DFT results

Formula; Space group; System; Functional; Defect formation energy [eV]
FeNi5 intermetallic; Amm2, no. 38; neutral missing Fe atom, Fe-rich environment, 36 atoms per supercell; r2SCAN meta-GGA; 1.74